DFT results

Calculations on a (110)-oriented CoNi2Te2 surface in Ibam, no. 72 (10.3 Å film) with MS-B86bl yield a theoretical band gap E_g of 0.00 eV.

Calculations on a (001)-oriented ZrSnO4 surface in C2/c, no. 15 (7.6 Å film) with DFT (LDA) yield a theoretical band gap E_g of 2.41 eV.

With PBEsol+D3(BJ), we obtain for Ga3AlP2Sb2 in Pm, no. 6 a theoretical band gap E_g of 0.00 eV.

Calculations on a (110)-oriented Fe3Co2Pd surface in P4/mmm, no. 123 (3.8 Å film) with hybrid DFT (HSE06) yield a theoretical band gap E_g of 0.00 eV.

Calculations on a (11-20)-oriented LaAlSi2 surface in P-3m1, no. 164 (8.3 Å film) with hybrid DFT (HSE06) yield a theoretical band gap E_g of 0.00 eV.

With HISS, we obtain for a (11-20)-oriented NaGeBiTe3 surface in P3m1, no. 156 (8.6 Å film) a theoretical band gap E_g of 1.56 eV.

Calculations on Y7LuC3N in R3m with HSE12s yield a theoretical band gap E_g of 0.00 eV.

With rSCAN, we obtain for LuWN3 in C2/c, no. 15 a theoretical band gap E_g of 2.41 eV.

Calculations on Sn2SeSC2N2F2 in Pmn21, no. 31 with rev-vdW-DF2 yield a theoretical band gap E_g of 2.56 eV.

Calculations on a (010)-oriented CaScNi2Al4 surface in Amm2, no. 38 (6.0 Å film) with HISS yield a theoretical band gap E_g of 0.00 eV.

Calculations on WCo5 in P-62m with hybrid DFT (HSE06) yield a theoretical band gap E_g of 0.00 eV.

Calculations on HfZrC in P3m1, no. 156 with hybrid DFT (HSE06) yield a theoretical band gap E_g of 0.00 eV.

Calculations on a slab cut parallel to the (001) plane of SrCuSn2 (about 9 Å thick, with Al for the outermost Sn) with hybrid DFT (HSE06) yield a theoretical band gap E_g of 0.00 eV.

Calculations on the (110) surface of TiRuRhIn in F-43m (8.8 Å film) with hybrid DFT (HSE06) yield a theoretical band gap E_g of 0.00 eV.

Calculations on Cr3MoFe2 in Amm2, no. 38 with PBEsol+DMFT yield a theoretical band gap E_g of 0.00 eV.

With LAK, we obtain for a 2D sheet of bismuth selenide iodide (BiSeI) in P21/m, no. 11 (1 layer) a theoretical band gap E_g of 2.06 eV. In the lab, bulk BiSeI (SbSI type, Pnma) shows a band gap of 1.32 eV.

With TM, we obtain for a 2D sheet of TiMn2S6 in C2/m, no. 12 (1 layer) (remark: doubtful: the gap is so narrow that the bands may be crossed or inverted) a theoretical band gap E_g of 0.08 eV.

Calculations on a (110)-oriented Nb2IrPd surface in P4/mmm, no. 123 (7.9 Å film) with DFT (r2SCAN) yield a theoretical band gap E_g of 0.00 eV.

Calculations on CsSnSe3 in P-1, no. 2 with TM yield a theoretical band gap E_g of 1.41 eV.

With TASK, we obtain for Al3GaTeSeS2 in Pm, no. 6 a theoretical band gap E_g of 2.28 eV.

Calculations on YScGa2O6 in P-3, no. 147 with hybrid DFT (HSE06) yield a theoretical band gap E_g of 4.68 eV.

With hybrid DFT (HSE06), we obtain for AgAu3In8 in P422, no. 89 a theoretical band gap E_g of 0.00 eV.

With HSE12s, we obtain for a (100)-oriented ordered In0.6Al0.4Sb surface in I-4m2, no. 119 (6.8 Å film) a theoretical band gap E_g of 0.47 eV.

Calculations on a (10-10)-oriented AuInBi surface in P63mc, no. 186 (7.8 Å film) with MGGAC yield a theoretical band gap E_g of 0.00 eV.